Simulation summary

crystal; system; functional; shortest Ag-Ag distance in the cluster [angstrom]; minimum distance to surface Al atoms [angstrom]; net Bader charge of the cluster [e]; Hirshfeld-partitioned net spin moment on the supported cluster [μB]; cluster/support interaction energy with the isolated cluster kept at its adsorbed geometry (positive for attraction) [eV]
cluster of 6 Ag atoms on the bare RuAl(110) surface; most stable three-dimensional or standing geometry; PBEsol; 2.72; 2.60; -0.92; 0.0; 8.60